First-principles data

When the aqueous conversion of [Cu(C6H4NO2)(H2O)4]⁺ (octahedral, doublet, ligand bound by 1 carboxyl O and 1 ring N) to [Cu(C6H4NO2)(H2O)2]⁺ (square planar, doublet, ligand bound by 1 carboxyl O and 1 ring N) (balanced by liquid water; ligand, in any protonation state: picolinate) is calculated with LC-ωPBE-D3(BJ)/SMD//B3LYP-D4 with no outer waters (remark: not checked against measurements), the standard Gibbs energy change at 25 °C is 2.8 kJ/mol.
When the aqueous conversion of [Ce(SO4)(OH)(H2O)6] (dodecahedral, doublet, ligand bound by 1 sulfuryl O) to [Ce(SO4)(OH)(H2O)4] (pentagonal bipyramidal, doublet, ligand bound by 2 sulfuryl O) (balanced by liquid water; ligand, in any protonation state: sulfate) is calculated with PBE0-D3(BJ)/SMD//B3LYP-D4 with no outer waters (remark: not checked against measurements), the standard Gibbs energy change at 25 °C is -4.4 kJ/mol.
When the aqueous conversion of [MoOF2(OH)3]²⁻ (octahedral, doublet) to [MoO2F2(OH)]²⁻ (trigonal bipyramidal, doublet) (balanced by liquid water) is calculated with ωB97M-V/SMD//B3LYP-D4 with no outer waters (remark: not checked against measurements), the standard Gibbs energy change at 25 °C is 5.4 kJ/mol.
When the aqueous conversion of [Ca(NO3)(H2O)6]⁺ (distorted dodecahedral, singlet, ligand bound by 2 O) to [Ca(NO3)(H2O)5]⁺ (pentagonal bipyramidal, singlet, ligand bound by 2 O) (balanced by liquid water; ligand, in any protonation state: nitrate) is calculated with r2SCAN-D4/SMD//B3LYP-D4 with no outer waters (remark: not checked against measurements), the standard Gibbs energy change at 25 °C is -0.4 kJ/mol.
We ran r2SCAN-D4/SMD//B3LYP-D4 with no outer waters on the aqueous conversion of [Ce(H3SiO4)(H2O)7]²⁺ (dodecahedral, doublet, ligand bound by 1 O, protonated at O ×3) to [Ce(H3SiO4)(H2O)8]²⁺ (capped square antiprismatic, doublet, ligand bound by 1 O, protonated at O ×3) (balanced by liquid water; ligand, in any protonation state: silicate) (remark: not checked against measurements; Ce's f orbital was held fixed, which can move it by several kJ/mol) and found that its standard Gibbs energy change at 25 °C is 11.7 kJ/mol.
When the aqueous conversion of [In(C8H5O4)(OH)(H2O)4]⁺ (octahedral, singlet, ligand bound by 1 carboxyl O, protonated at carboxyl O) to [In(C8H4O4)(H2O)5]⁺ (pentagonal bipyramidal, singlet, ligand bound by 2 carboxyl O) (balanced by liquid water; ligand, in any protonation state: phthalate) is calculated with ωB97M-V/SMD//B3LYP-D4 with no outer waters (remark: not checked against measurements), the standard Gibbs energy change at 25 °C is 4.1 kJ/mol.
When the aqueous conversion of [Cu(C2H4NO2)(H2O)4]⁺ (octahedral, doublet, ligand bound by 1 amine N and 1 carboxyl O) to [Cu(C2H4NO2)(H2O)3]⁺ (square pyramidal, doublet, ligand bound by 1 amine N and 1 carboxyl O) (balanced by liquid water; ligand, in any protonation state: glycinate) is calculated with r2SCAN-D4/SMD//B3LYP-D4 with no outer waters (remark: not checked against measurements), the standard Gibbs energy change at 25 °C is -2.5 kJ/mol.
When the aqueous conversion of [MoO2(C4H4O5)(H2O)2] (distorted octahedral, singlet, ligand bound by 1 alcohol O and 1 carboxyl O, protonated at carboxyl O) to [MoO2(C4H5O5)(OH)] (octahedral, singlet, ligand bound by 1 alcohol OH and 2 carboxyl O, protonated at carboxyl O and coordinated alcohol O) (balanced by liquid water; ligand, in any protonation state: L-malate) is calculated with PBE0-D3(BJ)/SMD//B3LYP-D4 with no outer waters (remark: not checked against measurements), the standard Gibbs energy change at 25 °C is -5.6 kJ/mol.
When the aqueous conversion of [Cu(NH2OH)(H2O)5]²⁺ (octahedral, doublet, ligand bound by 1 amine N, protonated at O on N) to [Cu(NH2OH)(H2O)4]²⁺ (square pyramidal, doublet, ligand bound by 1 amine N, protonated at O on N) (balanced by liquid water; ligand, in any protonation state: hydroxylamine) is calculated with r2SCAN-D4/SMD//B3LYP-D4 with no outer waters (remark: not checked against measurements), the standard Gibbs energy change at 25 °C is 11.0 kJ/mol.
We ran ωB97M-V/SMD//B3LYP-D4 with no outer waters on the aqueous conversion of [Ni(NH2OH)(H2O)5]²⁺ (octahedral, triplet, ligand bound by 1 amine N, protonated at O on N) to [Ni(NH2OH)(H2O)5]²⁺ (octahedral, triplet, ligand bound by 1 O on N, protonated at amine N) (ligand, in any protonation state: hydroxylamine) (remark: not checked against measurements) and found that its standard Gibbs energy change at 25 °C is 7.5 kJ/mol.
We ran LC-ωPBE-D3(BJ)/SMD//B3LYP-D4 with no outer waters on the aqueous conversion of [Mn(C2H3O2)(H2O)4]⁺ (distorted octahedral, sextet, ligand bound by 2 carboxyl O) to [Mn(C2H3O2)(H2O)3]⁺ (trigonal bipyramidal, sextet, ligand bound by 2 carboxyl O) (balanced by liquid water; ligand, in any protonation state: acetate) (remark: not checked against measurements) and found that its standard Gibbs energy change at 25 °C is 11.4 kJ/mol.
When the aqueous conversion of [TiOCl2(H2O)3] (distorted octahedral, singlet) to [TiCl2(OH)2(H2O)2] (octahedral, singlet) (H₂O(l) used to balance the equation) is calculated with r2SCAN-D4/SMD//B3LYP-D4 with no outer waters (remark: not checked against measurements; a structure keeps a stray imaginary mode), the standard Gibbs energy change at 25 °C is -11.1 kJ/mol.
When the aqueous conversion of [LaF3(OH)(H2O)3]⁻ (distorted capped trigonal prismatic, singlet) to [LaF3(OH)(H2O)]⁻ (trigonal bipyramidal, singlet) (H₂O(l) used to balance the equation) is calculated with PBE0-D3(BJ)/SMD//B3LYP-D4 with no outer waters (remark: not checked against measurements), the standard Gibbs energy change at 25 °C is -15.7 kJ/mol.
When the aqueous conversion of [Au(C2O4)(H2O)]⁻ (linear, singlet, ligand bound by 1 carboxyl O) to [Au(C2HO4)(OH)]⁻ (linear, singlet, ligand bound by 1 carboxyl O, protonated at carboxyl O) (balanced by liquid water; ligand, in any protonation state: oxalate) is calculated with LC-ωPBE-D3(BJ)/SMD//B3LYP-D4 with no outer waters (remark: not checked against measurements), the standard Gibbs energy change at 25 °C is 4.8 kJ/mol.
We ran LC-ωPBE-D3(BJ)/SMD//B3LYP-D4 with no outer waters on the aqueous conversion of [Ge(C2H3O2)(C2H4O2)(OH)3] (trigonal bipyramidal, singlet, ligand bound by 2 carboxyl O, protonated at carboxyl O) to [Ge(C2H3O2)2(OH)2(H2O)2] (octahedral, singlet, ligand bound by 2 carboxyl O) (balanced by liquid water; ligand, in any protonation state: acetate) (remark: not checked against measurements) and found that its standard Gibbs energy change at 25 °C is 33.1 kJ/mol.
We ran r2SCAN-D4/SMD//B3LYP-D4 with no outer waters on the aqueous conversion of [VO2(C2H4NO2)(H2O)] (distorted trigonal bipyramidal, singlet, ligand bound by 1 amine N and 1 carboxyl O) to [VO2(C2H5NO2)(OH)] (tetrahedral, singlet, ligand bound by 1 carboxyl O, protonated at amine N) (balanced by liquid water; ligand, in any protonation state: glycinate) (remark: not checked against measurements) and found that its standard Gibbs energy change at 25 °C is -9.7 kJ/mol.
When the aqueous conversion of [Fe(HP2O7)(OH)(H2O)3]⁻ (octahedral, sextet, ligand bound by 2 phosphoryl O, protonated at phosphoryl O) to [Fe(P2O7)(H2O)4]⁻ (octahedral, sextet, ligand bound by 2 phosphoryl O) (balanced by liquid water; ligand, in any protonation state: pyrophosphate) is calculated with r2SCAN-D4/SMD//B3LYP-D4 with no outer waters (remark: not checked against measurements), the standard Gibbs energy change at 25 °C is 2.5 kJ/mol.
When the aqueous conversion of [Ta(C4H5NO4)(OH)3] (distorted octahedral, singlet, ligand bound by 1 amine N and 2 carboxyl O) to [Ta(C4H6NO4)(OH)4(H2O)] (octahedral, singlet, ligand bound by 1 carboxyl O, protonated at amine N) (balanced by liquid water; ligand, in any protonation state: L-aspartate) is calculated with PBE0-D3(BJ)/SMD//B3LYP-D4 with no outer waters (remark: not checked against measurements), the standard Gibbs energy change at 25 °C is 24.1 kJ/mol.
We ran ωB97M-V/SMD//B3LYP-D4 with no outer waters on the aqueous conversion of [Ni(SO4)(OH)(H2O)4]⁻ (octahedral, triplet, ligand bound by 1 sulfuryl O) to [Ni(SO4)(OH)(H2O)3]⁻ (octahedral, triplet, ligand bound by 2 sulfuryl O) (balanced by liquid water; ligand, in any protonation state: sulfate) (remark: not checked against measurements) and found that its standard Gibbs energy change at 25 °C is 1.5 kJ/mol.
We ran r2SCAN-D4/SMD//B3LYP-D4 with no outer waters on the aqueous conversion of [Ni(H3SiO4)2(H2O)4] (octahedral, triplet, ligand bound by 1 O and 1 OH, protonated at O ×5 and coordinated O) to [Ni(H3SiO4)2(H2O)3] (octahedral, triplet, ligand bound by 2 O and 1 OH, protonated at O ×5 and coordinated O) (balanced by liquid water; ligand, in any protonation state: silicate) (remark: not checked against measurements) and found that its standard Gibbs energy change at 25 °C is 13.6 kJ/mol.
We ran PBE0-D3(BJ)/SMD//B3LYP-D4 with no outer waters on the aqueous conversion of [Ca(H2O)9]²⁺ (tricapped trigonal prismatic, singlet) to [Ca(H2O)8]²⁺ (square antiprismatic, singlet) (H₂O(l) used to balance the equation) (remark: not checked against measurements) and found that its standard Gibbs energy change at 25 °C is -20.8 kJ/mol.
We ran ωB97M-V/SMD//B3LYP-D4 with no outer waters on the aqueous conversion of [Sn(HPO4)(OH)4(H2O)]²⁻ (octahedral, singlet, ligand bound by 1 phosphoryl O, protonated at phosphoryl O) to [Sn(H2PO4)(OH)5]²⁻ (octahedral, singlet, ligand bound by 1 phosphoryl O, protonated at phosphoryl O ×2) (balanced by liquid water; ligand, in any protonation state: phosphate) (remark: not checked against measurements) and found that its standard Gibbs energy change at 25 °C is 0.6 kJ/mol.
We ran ωB97M-V/SMD//B3LYP-D4 with no outer waters on the aqueous conversion of [SnF(H2O)3]⁺ (distorted seesaw, singlet) to [SnF(H2O)4]⁺ (square pyramidal, singlet) (balanced by liquid water) (remark: not checked against measurements) and found that its standard Gibbs energy change at 25 °C is 9.2 kJ/mol.
We ran r2SCAN-D4/SMD//B3LYP-D4 with no outer waters on the aqueous conversion of [Si(C2H2O3)(OH)2(H2O)] (trigonal bipyramidal, singlet, ligand bound by 1 alcohol O and 1 carboxyl O) to [Si(C2H3O3)(OH)3] (tetrahedral, singlet, ligand bound by 1 alcohol O, protonated at carboxyl O) (balanced by liquid water; ligand, in any protonation state: glycolate) (remark: not checked against measurements) and found that its standard Gibbs energy change at 25 °C is -13.8 kJ/mol.